Computed values

4H-SiC (P63mc) with a substitutional N concentration of 3.0×10²¹/cm³ (6.25% of Si lattice sites), uncharged dopants in a regular array, each on a quasi-cubic site next to 4 carbon atoms, r2SCAN lattice as before doping, mirror-only site symmetry, SOC ignored by LAK on r2SCAN geometries (remark: not checked against measurements; another form is close in energy, and other methods may prefer it; the valence band edge is ill-defined) => calculated mean energy of the in-gap dopant band (majority spin, VBM = 0) 0.85 eV, calculated bottom of the majority-spin impurity band in the band gap, measured from the valence band maximum 0.55 eV, calculated in-gap IB maximum, E_max − Ev (majority spin) 1.14 eV, majority-spin in-gap impurity band (IB) filling factor 100 %, dopant (N) contribution to the spin-majority defect band in the gap 32 %, contribution of the atoms neighboring N to the majority-spin in-gap impurity band 37 %